Computed values

At the r²SCAN level, the (310) face of Al4Co3Fe (Im-3m, no. 229) (without spin polarization) shows a surface energy of 3.08 J/m².
At the r2SCAN+rVV10 level, the (103) face of ZrCuSiAs-type AsLaOZn (remark: may be polar) shows a surface energy of 1.06 J/m².
According to GGA-PBEsol, the (101) face of LaNb3O9 (Pna21, no. 33) has a surface energy of 0.79 J/m².
According to r2SCAN+rVV10, the (001) face of Bi15F32O8Tl (P1, no. 1) has a surface energy of 0.53 J/m².